Calculated properties

Compound	Symmetry	Case	Functional	Remark	Formation energy E_f [eV]
MgY2	R32	neutral Y vacancy (next to 6 Mg and 6 Y), 24-atom cell, Y-rich	DFT-LDA	doubtful: it includes the strain energy of another functional's geometry	1.4
BaSrTi2O6	R3m	neutral Ba interstitial, 30-atom cell, from the pure elements	RPBE	doubtful: it includes the strain energy of another functional's geometry	7.2
orthorhombic Hf3ZrO8	Amm2, no. 38	neutral O monovacancy (site 1 of 6), 24-atom cell, μi = μi(pure element)	MACE-MPA-0 (machine-learned potential)	-	5.7
cubic spinel Ge3N4	-	neutral N monovacancy, supercell of 28 atoms, under germanium-rich conditions	GGA-PBEsol	-	2.2